First-principles data

Formula, Space group, Theory, Remark, "E_mix (ref. Y₃Ru₄Sb and Y₃Ru₄Bi, both R-3m) [meV per atom]"
Y6Ru8BiSb, P2/m, WC, doubtful: it includes the strain energy of another functional's geometry, 0.281